| Crystal | System | Theory | Remark | Adsorption energy before reaction (negative if bound) [eV] | Reaction energy (from the separated reactants to the product) [eV] |
|---|---|---|---|---|---|
| amorphous SiO2 with a surface F coverage of 4.1 nm⁻² | etch step (*O)3SiF + CF2(g) → (*O)2SiF-CF2-*O (CF2 inserting into the Si-O back bond), r(Si–F) 1.56 Å, r(Si–O) 1.61, 1.62 and 1.64 Å in the initial state, scission of the 1.62 Å bond, 1.45 nm² cell | HSE06-D3(BJ)//r²SCAN+rVV10 | not checked against measurements; one patch of a glass that a learned potential made; one site of one small amorphous model; the surface is metastable, as it has a lower form | -0.26 | -1.41 |